{"formula": "Ti2MnSe3S3", "sg": "No. 8", "xc": "PBEsol+DMFT", "calculated E_gap [eV]": 0.0}
{"formula": "NiYb", "case": "(010)-oriented film, ≈10-Å-thick layer", "xc": "DFT-HSE06", "remark": "4f levels left out", "calculated E_gap [eV]": 0.0}
{"formula": "Mg2CdHgSe4", "sg": "No. 156", "case": "(11-20) slab, 8.6 Å thick film", "xc": "DFT (LDA)", "calculated E_gap [eV]": 1.5}
{"formula": "InAu2Sb", "sg": "No. 187", "xc": "DFT-HSE06", "calculated E_gap [eV]": 0.0}
{"formula": "Ba3Ag4Sn2", "sg": "No. 12", "case": "(0 1 0) slab, 7.2 Å thick film", "xc": "DFT (LDA)", "calculated E_gap [eV]": 0.0}
{"formula": "Pr2S2Te", "sg": "I4/mmm", "xc": "DFT-HSE06", "calculated E_gap [eV]": 1.5}
{"formula": "Al6SO2Se6", "sg": "No. 44", "xc": "LMBJ", "calculated E_gap [eV]": 4.2}
{"formula": "In4GaTe3Se2", "sg": "No. 166", "xc": "WC", "calculated E_gap [eV]": 0.0}